Mg2SbAsSe6 in R3 by PBEsol+D3 → E_mix (ref. MgSbSe3 and MgAsSe3, both R-3) 3.128 meV atom⁻¹